Calculated properties

Crystal  Symmetry  Theory  ω_max [cm⁻¹]  ⟨ω_ph⟩ [cm⁻¹]  First-moment Debye temperature [K]  Largest phonon DOS gap [cm⁻¹]  Energy of zero-point lattice vibrations [meV atom⁻¹]  Heat capacity per unit mass at constant volume and 298 K [J/(g K)]
KCo2Se2  I4/mmm  r2SCAN  252  145  278  0  27.0  0.378